Computed values

- R-3c Al<sub>2</sub>O<sub>3</sub> (01-12) with a Pca2<sub>1</sub> ZrO<sub>2</sub> (110) overlayer: r2SCAN+rVV10 with HSE06 band edges valence band offset of ZrO<sub>2</sub> with respect to Al<sub>2</sub>O<sub>3</sub> 0.716 eV, conduction band offset of ZrO<sub>2</sub> with respect to Al<sub>2</sub>O<sub>3</sub> -1.98 eV
- P4/nmm AgLaOS (102)/F-43m InP (110) interface: r2SCAN+rVV10 work of separation (WoS) 0.824 J/m2, shortest distance across the interface 2.23 Å, interface dipole potential step ΔV -0.941 eV
- P-6m2 NbN (10-11)/P6<sub>3</sub>mc BeO (10-10) interface, lattice match 2: r2SCAN+rVV10 (remark: this method failed a lab check: work of separation) work of separation (WoS) 1.30 J/m2
- P6<sub>3</sub>/mmc Mg (0001)/P6<sub>3</sub>/mmc MoSe<sub>2</sub> (0001) interface: r2SCAN+rVV10 shortest distance across the interface 2.79 Å, interface dipole potential step ΔV -0.626 eV
- Au (001)/orthorhombic perovskite-structured CaTiO<sub>3</sub> (001) stack: r2SCAN+rVV10 (remark: this method failed a lab check: a work of adhesion's change between two substrates) interfacial cleavage energy 0.790 J/m2, adhesion work (no more than twice the surface energy of the metal) 0.786 J/m2, contact angle 116 °
- P4<sub>2</sub>/mnm TiO<sub>2</sub> (100)/I4/mmm Ba<sub>2</sub>ZrO<sub>4</sub> (001) interface: r2SCAN+rVV10 work of separation (WoS) 0.428 J/m2, shortest distance across the interface 2.95 Å, interface dipole potential step ΔV 1.36 eV
- Fm-3m LaMg<sub>3</sub> (110) contact to Fm-3m CaF<sub>2</sub> (110): r2SCAN+rVV10 with HSE06 band edges (remark: this method failed a lab check: a barrier's change between two metals on one substrate) barrier height Φ<sub>Bn</sub> 2.47 eV, barrier height Φ<sub>Bp</sub> 7.02 eV
- Fm-3m Al (100) contact to P4<sub>2</sub>/nmc ZrO<sub>2</sub> (100), lattice match 4: r2SCAN+rVV10 with HSE06 band edges (remark: this method failed a lab check: a barrier's change between two metals on one substrate) barrier height Φ<sub>Bn</sub> 0.920 eV, barrier height Φ<sub>Bp</sub> 4.77 eV [measured: Al on ZrO2: Schottky barrier for electrons 1.6 eV (film, internal photoemission)]
- Fd-3m Si (110) with a R-3 CrBr<sub>3</sub> (0001) overlayer: r2SCAN+rVV10 with HSE06 band edges valence band offset of CrBr<sub>3</sub> with respect to Si -1.89 eV, conduction band offset of CrBr<sub>3</sub> with respect to Si -0.00423 eV
- P6<sub>3</sub>/mmc BN (0001)/Fm-3m Mg<sub>2</sub>Sn (111) interface: r2SCAN+rVV10 work of separation (WoS) 0.377 J/m2, shortest distance across the interface 2.62 Å, interface dipole potential step ΔV -1.19 eV
- P4<sub>2</sub>/mnm MnF<sub>2</sub> (110)/P4<sub>2</sub>/mnm SnO<sub>2</sub> (110) interface: r2SCAN+rVV10 work of separation (WoS) 2.06 J/m2, shortest distance across the interface 2.04 Å, interface dipole potential step ΔV -0.334 eV
- TiSi contact to SiGe (110): r2SCAN with HSE06 band edges barrier height Φ<sub>Bn</sub> 0.633 eV, barrier height Φ<sub>Bp</sub> 0.401 eV